First-principles data

1. MgZnO2 (space group Pna21), (100) surface, 5.7 Å film: PBEsol+D3 ionisation energy 5.67 eV